Simulation summary

Task: estimate the PBEsol ΔSCF on r²SCAN+rVV10 geometries result for a surface Ni atom (bonded to 9 Ni, and to Mo of the adsorbate; 0.1 Å below the adsorbate-free surface's top heavy atom) beside reacted MoO2Cl2 (split into ClMoO2 (on Ni) and Cl (on Ni)) on Ni(111) (clean surface) (adsorbate coverage of 1.20 per nm²) (remark: its lab check passed, but had no case like this; its calibration, in a metal, may not carry over; other products may be lower; about the mean of a spin-split line).
Answer: BE(Ni 2p3/2) relative to the Fermi edge with single-line experimental calibration 852.68 eV

Task: estimate the r²SCAN ΔSCF on r²SCAN+rVV10 geometries result for a surface Ni atom (bonded to 6 Al and 3 Ni, and to W of the adsorbate; 0.2 Å below the adsorbate-free surface's top heavy atom) beside intact adsorbed WCl6 on clean NiAl(110) surface (adsorbate coverage of 1.08 per nm²) (remark: its lab check passed, but had no case like this; partly dissociated, with a bond stretched by over 18%; may be in another magnetic state; at best metastable, as a reacted form is lower).
Answer: BE(Ni 2p3/2) relative to the Fermi edge with single-line experimental calibration 852.94 eV, XPS chemical shift of Ni 2p3/2 from the substrate component 0.07 eV, ΔBE_initial(Ni 2p3/2) vs. substrate peak 0.24 eV and final-state contribution to the Ni 2p3/2 core-level shift relative to the substrate peak -0.17 eV